Computed values

| Formula | Symmetry | System | Theory | Remark | Result |
|---|---|---|---|---|---|
| HZO (HfZrO4) | Pc | pair made of Si substituting for Hf and a native O interstitial (Si_Hf–O_i), polar orthorhombic phase, alternating Hf/Zr (001) layers, charge state +2, O site coordinated by 2 Hf (2.13–2.25 Å) and 2 Zr (2.13–2.26 Å) | r²SCAN | - | O Bader charge (one atom, 4.6 Å from the defect center) -1.33 e; Zr Bader charge (one atom, 5.0 Å from the defect center) 2.69 e |
| non-crystalline InGaZnO4 | - | O atom (bonded to 2 Ga and 1 Zn; 3.38 Å from the defect) at interstitial H (charge +1; as a hydroxyl; nearest metals Ga at 2.4 Å, In at 2.6 Å, Ga at 2.8 Å, Ga at 2.9 Å and Zn at 3.0 Å) | LAK on r²SCAN geometries | such values missed their lab check; a learned potential made the glass; includes a lasting rearrangement of the glass | ¹⁷O quadrupole coupling C_Q (eQV_zz/h) 5.51 MHz |
| hydroxylated monoclinic ZrO2(-111), with 4.5 bridging OH per nm² | - | reaction O-H* + HfCpCl3 → O-HfCl3* + CpH (HfCpCl3 = trichloro(cyclopentadienyl)hafnium), 1.33 nm² cell, gas at 10 Pa | transition-state theory on HSE06-D3(BJ)//r²SCAN+rVV10 | r2SCAN+rVV10 missed its lab check on sticking probabilities; a higher saddle may lie on the way | log10 of the rate constant of the reverse reaction in s⁻¹ at 250 °C 9.3; log10 of the reaction probability at 250 °C 0.0 |
| gas-phase ion-pair formation e⁻ + MoCp(NH2) → Mo(NH2)⁺ + Cp⁻ + e⁻ | - | - | B2GP-PLYP-D3(BJ)//ωB97X-D3(BJ) | not checked against measurements | thermodynamic threshold (T = 0 K) 9.02 eV |
| a-SiO2 (4.1 Si-CH3/nm²) | - | reaction RuO4 → RuO4 (which only trades O with the surface, and is left with no bond to it), surface cell area 1.45 nm², p = 10 Pa | transition-state theory on r²SCAN+rVV10 | this method missed its lab check on sticking probabilities; a lower path may exist; a lower, reacted state exists; a product has no bond to the surface, and might desorb; may include the release of crowding strain; one patch of a glass that a learned potential made; other bonds change too; the saddle may be that of another motion; the slab may have a lower form; with estimated vibrations | log₁₀ of the net reaction rate per surface site (s⁻¹) at 150 °C, side reactions ignored -22.9; log₁₀ of the net reaction rate per surface site (s⁻¹) at 250 °C, side reactions ignored -18.4; log₁₀ of the net reaction rate per surface site (s⁻¹) at 350 °C, side reactions ignored -15.4; log₁₀ of the net reaction rate per surface site (s⁻¹) at 450 °C, side reactions ignored -13.2 |
| amorphous multicomponent oxide with In, Ga and Zn cations in a mole ratio of 1:1:4 | - | O atom (bonded to 2 In and 2 Zn; 3.29 Å from the defect) at an O vacancy holding one H (charge -1; as H on metal; the missing O was bonded to 1 In and 3 Zn; nearest metals Ga at 1.5 Å, In at 1.8 Å, Zn at 2.5 Å, Zn at 2.6 Å and Zn at 3.3 Å) | LAK on r²SCAN geometries | such values missed their lab check; a learned potential made the glass; metals trap two of the electrons, and in HSE06 such forms are almost never as stable as charge +1 | ¹⁷O quadrupole coupling C_Q (eQV_zz/h) -2.12 MHz |
| gaseous SiCl2(SH) | - | name: dichloro(sulfanyl)silicon | ωB97M-V//ωB97X-D3(BJ) | - | Si 3p character of the excess-electron orbital in the relaxed anion 34 %; Si 3s character of the excess-electron orbital in the relaxed anion 28 %; Cl 3p character of the excess-electron orbital in the relaxed anion 21 %; S 3p character of the excess-electron orbital in the relaxed anion 11 %; root-mean-square orbital radius r_rms of the excess electron (relaxed anion) 2.0 Å |
| gaseous Rh(MeCp)(CO) | - | name: carbonyl(methylcyclopentadienyl)rhodium | ωB97M-V//ωB97X-D3(BJ) | - | Rh 4d character of the excess-electron orbital in the relaxed anion 44 %; C 2p character of the excess-electron orbital in the relaxed anion 29 %; Rh 5s character of the excess-electron orbital in the relaxed anion 18 %; root-mean-square orbital radius r_rms of the excess electron (relaxed anion) 1.9 Å |